Simulation summary

| Formula | Symmetry | Functional | Volume [Å³/atom] |
|---|---|---|---|
| Cu2Ag2SO | Cmm2 | r²SCAN | 18 |